First-principles data

KTcO3(001) surface (No. 11) (t_film = 6.5 Å) was studied in r²SCAN, where its electron affinity equals 2.43 eV.
Within HISS, the (100) surface of Cs2PdTe2 (Immm) (4.1 Å film) is found to have an electron affinity of 2.67 eV.
Within PBEsol, ZrMnPt2 (No. 119) is found to have an elastic constant C12 of 191.9 GPa, an elastic constant C13 of 150.3 GPa, an elastic constant C33 of 253.8 GPa, an elastic constant C44 of 98.54 GPa, a maximum local spin moment of 3.480 Bohr magnetons and a Poisson's ratio (Voigt–Reuss–Hill average) of 0.326.
A (010) film of ScTiGe4 (~9 Å thick, indexed on the ordered crystal's axes, outermost Sc replaced by Y) was studied in PBEsol, where its magnetic moment equals 0.02 μB/atom.